First-principles data

[PBEsol ΔSCF on r2SCAN geometries] TiN(001)/HfO₂(010)/TiN(001) heterostructure with HfO₂ in the monoclinic phase, O atom (bonded to 3 Hf at 2.02 to 2.13 Å; 2.7 Å from the defect's centre; 4.5 Å into the monoclinic HfO2(010) from the electrode's outer plane) at interstitial C (2.1 Å into the monoclinic HfO2(010) from the electrode's outer plane) in a stack (remark: atoms' shifts narrowly missed their lab check; one small model of the interface; the stack has a lower, rebuilt form; includes a wider rearrangement of the stack; atoms move off their sites): O 1s CLS vs. the same atom with the defect absent = -1.07 eV, initial-state O 1s binding energy shift relative to the same atom in the defect-free structure = -1.39 eV, screening part of the defect-induced O 1s core-level shift (same atom, with vs. without the defect) = 0.32 eV
[HSE] BN [F-43m], S on N's site next to interstitial H, charge +1, spin 1/2, about Cs symmetry, nucleus: H with 1 N at 1.03 Å and 1 B at 1.34 Å, part of the defect, 1.34 Å from the atom with the most spin (remark: this charge is never the stable one): smallest-magnitude principal value of the ¹H hyperfine tensor = 75.0 MHz, middle principal ¹H HFC value by magnitude = -83.7 MHz, strongest principal component of the ¹H hyperfine interaction = -87.4 MHz
[HSE06 on r2SCAN+rVV10 geometries] terbium-doped Hf₀.₅Zr₀.₅O₂ in the polar Pca2_1 phase, Tb on 6.25% of cation sites with compensating V_O on 1.56% of O sites, no applied stress, Hf₁₅Zr₁₅Tb₂O₆₃ quasirandom supercell (one configuration), homogeneous reversal via polar-spacer layer interchange (remark: not checked against measurements): transition-state energy for polarization switching, relative to the initial polar state = 46.2 meV per formula unit
[PBEsol ΔSCF on r2SCAN+rVV10 geometries] clean Si(100)-p(2×2) with buckled dimers, C atom (in C5H5; bonded to H and 2 C; C-C 1.42 Å) of the adsorbed product of the step MgCp2 → Mg(C5H5)* + C5H5*, adsorption density 0.85 nm⁻² (remark: its lab check passed, but had no case like this; the product may have lower forms; less sure, as electrons probably drifted into a level that the hole pulls down): C 1s core-level binding energy (CLBE, from the surface's pre-adsorption vacuum level, aligned to one measured peak) = 289.32 eV
[transition-state theory on r2SCAN+rVV10 with PBEsol's prefactor] a single Cu adatom at an A step (with a square microfacet) of Ti(0001) (remark: this method missed its lab check on barriers; the prefactor is assumed, and may be tenfold off): interlayer mass-transport rate per path, exchange mechanism, downward, at 25 °C = 2.6e+08 s⁻¹, interlayer mass-transport rate per path, exchange mechanism, downward, at 100 °C = 1.6e+09 s⁻¹, interlayer mass-transport rate per path, exchange mechanism, downward, at 250 °C = 1.3e+10 s⁻¹, interlayer mass-transport rate per path, exchange mechanism, downward, at 400 °C = 4e+10 s⁻¹
[r²SCAN] monoclinic hafnium dioxide [P2₁/c, #14], Ba-S pair (Ba(Hf)–S(O)), defect charge +2, O site with CN = 3, host d(O–Hf) = 2.04–2.14 Å (remark: such values missed their lab check): initial-state ΔBE(O 1s) vs. defect-free crystal (single atom at r = 3.4 Å from defect center) = -0.03 eV, initial-state ΔBE(O 1s) vs. defect-free crystal (single atom at r = 3.8 Å from defect center) = 0.70 eV, initial-state O 1s ΔBE referenced to the defect-free host (1 atom, distance to defect center 4.1 Å, algebraic minimum over 2 nonequivalent sites at that distance) = 0.47 eV, initial-state ΔE_B(O 1s) w.r.t. perfect crystal (one atom at r = 4.1 Å from defect center, higher-valued of 2 site types at this r) = 0.60 eV, initial-state ΔBE(O 1s) vs. defect-free crystal (single atom at r = 4.6 Å from defect center) = 0.81 eV, initial-state ΔBE(O 1s) vs. defect-free crystal (single atom at r = 5.6 Å from defect center) = 0.97 eV
[RPBE//rev-vdW-DF2] SiHCl3 adsorbed on Si-terminated C54-TiSi2(111) precovered with 13.2 F per nm², 1.36 nm² cell (remark: the same calculation in rev-vdW-DF2 missed its lab check on clean surfaces; the surface itself rearranges; the layer rearranges into a lower form than its reference; a pose with a barely broken bond is lower; an adsorbed state may be short-lived; the search may have missed a lower arrangement of the layer; may include a further rebuilding of the surface; the layer is metastable): E_ads − E_ads(clean surface), positive if weaker = 0.02 eV
[r²SCAN] amorphous In-Ga-Zn oxide (In:Ga:Zn = 3:1:1), In atom (bonded to 3 O and 2 H; to 5 O without the defect; 1.85 Å from the defect) at an O vacancy holding two H (charge 0; as two H on metals; the missing O was bonded to 2 In and 1 Ga; nearest metals In at 1.8 Å, Ga at 2.0 Å, In at 2.9 Å, Zn at 3.1 Å and In at 3.3 Å) (remark: not checked against measurements; a learned potential made the glass; includes a lasting rearrangement of the glass; with the core hole its sign may differ): initial-state In 1s binding energy relative to the average for indium in the defect-free film = 0.81 eV, initial-state In 1s core-level shift (CLS) from the same atom's binding energy in the pristine structure = 0.49 eV
[r²SCAN] regular Si–O bond near the a-SiO₂/β-Ga₂O₃(2̄01) interface, 1.7 Å into the amorphous SiO2 from interface 1, total charge 0, reaction: Si-O + H2 → Si-H + H-O (remark: one path at one site in one model; the bonds that change differ from those named; an end point may not be fully relaxed; more than one step, with one saddle converged; the reactants have a lower arrangement; not checked against measurements): activation energy of the forward reaction = 1.18 eV
[RPBE + harmonic transition-state theory on rescaled r2SCAN geometries and vibrations] tetragonal TiAlN₂ [I4₁/amd, #141], interstitial I (Iᵢ) diffusion, I on the N site with that atom kicked out in the ground state, along the fastest diffusion direction, in the (001) plane (remark: not checked against measurements; the small cell strains the interstitial, raising its energy; the small cell strains the saddle, raising its energy; one saddle of the network is mostly a move of host atoms, with an assumed prefactor; a lower path may have been missed; most of the impurity would be trapped at vacancies, so a measured diffusivity would be lower; reaching this path from the most stable site may cost more): base-10 logarithm of the diffusivity D (m²/s) at 100 °C = -55.6, base-10 logarithm of the diffusivity D (m²/s) at 400 °C = -34.2, base-10 logarithm of the diffusivity D (m²/s) at 800 °C = -24.2, Arrhenius activation energy E_a of diffusion at 400 °C = 3.57 eV, base-10 logarithm of the Arrhenius prefactor for diffusion in m²/s at 400 °C = -7.4
[HSE] bixbyite In2O3 [Ia-3], Ga on In's site next to N on O's site, charge 0, spin 1/2, on the In site with 6 O at a mean 2.19 Å, about C1 symmetry, nucleus: In with 6 O at 2.13 to 2.23 Å, 4.19 Å from the atom with the most spin (remark: the isotropic part lacks core polarization): isotropic hyperfine coupling constant a_iso for ¹¹⁵In = -14.4 MHz, ¹¹⁵In dipolar hyperfine coupling T (A∥ = A_iso + 2T) = 0.70 MHz
[HSE] zinc-blende gallium(III) arsenide, Ga-Zn pair (Ga(As)–Zn(Ga)), ground-state configuration in each charge state: algebraically smallest eigenvalue of P_ij, the elastic dipole tensor, in the 0 charge state (positive if the crystal expands) = -0.5 eV, median of the three elastic dipole tensor eigenvalues for the defect with charge 0 (positive when the crystal tends to expand) = 3.6 eV, highest principal component of the elastic dipole tensor, P_max (charge state 0, positive for expansion of the host) = 8.6 eV
[r²SCAN] O vacancy with added F near the interface of amorphous Al₂O₃ on β-Ga₂O₃(2̄01), depth in a-Al₂O₃ = 1.0 Å, relative to interface 2 (remark: one site in one model; a lower structure may be missing; not checked against measurements): passivation reaction energy (negative if exothermic) exchanging atoms with F2 molecules (Fermi level at mid-gap of β-Ga2O3) = -4.21 eV, passivation reaction energy (negative if exothermic) from HF, releasing 1/2 H2 (Fermi level at mid-gap of β-Ga2O3) = -1.39 eV
[G0W0@ωB97X-D3(BJ)//ωB97X-D3(BJ)] gaseous ZrCl2(OH), name: dichloro(hydroxo)zirconium (remark: not checked against measurements): negative of the energy of occupied level 1 relative to vacuum, counted from the highest, degenerate levels grouped = 7.6 eV, negative of the energy of occupied level 2 relative to vacuum, counted from the highest, degenerate levels grouped = 11.8 eV, negative of the energy of occupied level 3 relative to vacuum, counted from the highest, degenerate levels grouped = 12.1 eV, negative of the energy of occupied level 4 relative to vacuum, counted from the highest, degenerate levels grouped = 12.3 eV, negative of the energy of occupied level 5 relative to vacuum, counted from the highest, degenerate levels grouped = 13.0 eV, negative of the energy of occupied level 6 relative to vacuum, counted from the highest, degenerate levels grouped = 13.1 eV
[RPBE//rev-vdW-DF2] reaction HfCp2NCl* → HfCp2Cl* + N* on Hf/N-terminated HfN(100) (remark: this method puts whole depositions too far uphill): reaction energy for separately adsorbed reactants and products = 2.93 eV
[r2SCAN with half a core hole] amorphous Ga-Zn oxide (Ga:Zn = 2:1), O atom (neighbours Ga at 1.89 Å (which has 4 O), Ga at 1.92 Å (4 O), Ga at 1.94 Å (4 O); 2.19 Å from the defect) at an O vacancy (charge +2; the missing O was bonded to 3 Ga; nearest metals Ga at 1.7 Å, Ga at 1.9 Å, Ga at 2.5 Å, Ga at 3.3 Å and Zn at 3.3 Å), 1 eV broadening, energy scale calibrated to ZnO's measured peak (remark: not checked against measurements; a learned potential made the glass; includes a lasting rearrangement of the glass): O K-edge XANES peak height (absolute cross section, peak 1 of 3) = 1.29 Mb, O K-edge absorption cross section at the 2nd of 3 peaks = 0.78 Mb, oxygen K-edge X-ray absorption cross section at peak 3 of 3 = 0.57 Mb
[r2SCAN + T-matrix] cubic indium(III) phosphide [F4̄3m, #216], C-for-In substitution, q = 0, 1 unpaired e⁻, off-site C (remark: not checked against measurements; leaves out scattering by the defect's spin or reorientation): lowest phonon scattering resonance frequency (sharp or broad) from phase-shift analysis = 3.0 THz
[TASK] C at an interstitial site near the interface of nitrided SiO₂ on 4H-SiC(112̄0), 0.9 Å into 4H-SiC from interface 2, bonded to 1 C + 2 Si at charge +2 and to 4 Si at charge -2 (remark: one site in one model; a metastable level in HSE06; the defect moves or rebonds away from this site; not converged with the cell's size; the same calculation in HSE06 missed its lab check): thermodynamic charge-state transition energy (0/-1) measured from the valence band top of 4H-SiC = 2.20 eV, thermodynamic charge-state transition energy (-1/-2) measured from the valence band top of 4H-SiC = 1.59 eV
[optB86b-vdW on r2SCAN geometries] cubic ruthenium aluminide (RuAl) [Pm3̄m, #221], Sb diffusing by the vacancy mechanism, occupying the Al lattice site, associated with a missing Al atom (remark: not checked against measurements; a structure wasn't relaxed in its final electronic state; activation energies built on it missed their lab check): barrier to long-range 3D migration = 3.18 eV, E_saddle,max (solute hops) − E_min (solute–vacancy pair) = 3.18 eV
[PBEsol ΔSCF on r2SCAN+rVV10 geometries] SiO₂(101) (α-cristobalite, single SiOH: 4.9 nm⁻²), surface O atom (bonded to H and Si, and to Ga of the adsorbate; donating an H bond to O; 0.1 Å below the adsorbate-free surface's top heavy atom) beside the adsorbed product of the step O-GaMe2* + O3 → O-GaMe(OOOMe)* (earlier: GaMe3 binds at O-H and loses Me as CH4), adsorption density 0.61 nm⁻² (remark: its lab check passed, but had no case like this; the product may have lower forms): O 1s core-level binding energy (CLBE, from the surface's pre-adsorption vacuum level, aligned to one measured peak) = 539.31 eV, XPS chemical shift of O 1s from the substrate component = 1.37 eV
[LDA] bilayer of PtSSe (Se-Pt-S from the bottom) on H-MoTe2 sliding from AbA BcA to AbA CaB stacking, bottom-up stacking notation, uppercase anions, strained into a commensurate 1×1 cell (remark: not checked against measurements; the LDA lacks long-range dispersion): interlayer binding energy (in AbA BcA stacking) = 13.89 meV/Å²
[RPBE] a single Sn adatom on Au(111) (remark: the same calculation in r2SCAN+rVV10 missed its lab check on barriers): adatom migration barrier for hopping in the most favourable direction = 0.088 eV, barrier for replacement of a surface-layer atom by the adatom (exchange process) = 0.377 eV
[r²SCAN] Ni impurity at the Σ7 (321)[1̄11] symmetric tilt grain boundary of face-centered cubic Cu, site of lowest segregation energy, one solute atom per 0.96 nm²: distance from the Ni solute to the nearest Cu atom = 2.47 Å, Q_Bader(Ni solute) = -0.10 e, Voronoi cell volume of the Ni solute = 11.1 Å^3
[harmonic transition-state theory on RPBE//rev-vdW-DF2] reaction MoO2(acac)2* → MoO2(CH3C(O)CHC(CH2)O)(acac)* + H* on Mo(321) precovered with 16.2 B per nm², 1.67 nm² cell, acac: acetylacetonate (remark: may be too fast, as any rise to the separated fragments isn't counted): lg(k_fwd/s⁻¹) at 200 °C = 2.2, lg(k_fwd/s⁻¹) at 300 °C = 3.9, lg(k_fwd/s⁻¹) at 400 °C = 5.1, log10 of the reactive sticking coefficient at 300 °C = -5.9